| Crystal | Space group | System | Functional | Remark | Result |
|---|---|---|---|---|---|
| Ga₂Al₃P₅ | Cm | +1.5% uniaxial strain along [100] | GFN1-xTB (tight binding) | - | energy relative to the unstrained cell 1.753 meV/atom; uniaxial stress, positive in tension 1.713 GPa |
| NaBaTiBiO₆ | F-43m | +0.5% biaxial strain in the (001) plane | SevenNet-0+D3(BJ) (machine-learned potential) | - | volume 13.7 Å³/atom |
| PdNi₆ | R-3m | - | MACE-MPA-0 (machine-learned potential) | - | bulk modulus 206 GPa |
| Rb₂AuTlF₆ | Fm-3m | - | MS2 | - | theoretical band gap 0.00 eV |
| lithium metaniobate | C2/m | - | PBEsol | - | mean distance from the Li site to its 2 nearest neighbours 1.940 Å |
| NbAg₄ | I4/m | - | PBEsol | without LO-TO splitting | highest zone-center phonon frequency 186 cm-1 |
| BaTi2SnO6 | P4/mmm | - | r²SCAN+rVV10 | - | theoretical smallest direct gap 1.797 eV |
| hcp elemental ruthenium | - | +0.75% uniaxial strain along [11-20] | EAM (force field) | - | energy relative to the unstrained cell 1.087 meV/atom; uniaxial stress, positive in tension 3.347 GPa |
| calcium thiosilicate | P2₁/m | - | HSE06 | - | volume 22.4 Å³/atom |
| In₂Sb₂Al₃As₇ | R3m | on the lattice of In2Ga2Al3As7 | r2SCAN | - | mean distance to the nearest neighbour 2.451 Å; mean distance from the Sb site to its 4 nearest neighbours 2.688 Å |
| FeB-type titanium monosilicide | Pnma | - | PET-OMat-S (machine-learned potential) | - | volume 14.9 Å³/atom |
| Ca₂PtNi₃ | R-3m | - | WC | - | volume 15.7 Å³/atom |